Within harmonic transition-state theory on r2SCAN+rVV10//rev-vdW-DF2, the reaction RuCp2* → Ru(Cp)* + (Cp)* on Ru(0001) precovered with 3.8 CO per nm² (1.59 nm² cell) (remark: the same calculation in rev-vdW-DF2 missed its lab check on clean surfaces' barriers; the saddle is mainly another motion than the bond's breaking; may be too fast, as any rise to the separated fragments isn't counted) is found to have a log10 k<sub>fwd</sub> (s⁻¹) at 200 °C of -1.3, a log10 k<sub>fwd</sub> (s⁻¹) at 300 °C of 1.1 and a log10 k<sub>fwd</sub> (s⁻¹) at 400 °C of 2.8.